Calculated properties

Compound & Case & Functional & Remark & net Rh growth per cycle at 400 °C [atoms/nm²] \\
\hline
Rh(Me-amd)(CO)₂/B₂H₆ process for thermal Rh ALD on Rh(111) & doses: 10 Pa for 2 s then 100 Pa for 10 s, with 5 s purges, Me-amd: N,N'-dimethylacetamidinate & a mean-field microkinetic model on RPBE//rev-vdW-DF2 (worse than guessing on published processes) & this model missed its lab check; the model has no sink for the precursor's carbon, so any that stays limits growth; saturation is unsure, as dense layers rebuild the surface; unlimited, CVD-like growth from an endless supply of gas, with solid B favoured; not yet steady & 1.4 \\